First-principles data

Q: What does r²SCAN give for strontium cyanamide (SrCN$_2$) (space group I4/mcm, No. 140)?
A: The static dielectric constant κ is 10.